Calculated properties

Q: What does HSE06 give for Al2B3N5 in I-4m2, #119 (at 2 GPa)?
A: The theoretical min. direct gap is 4.628 eV.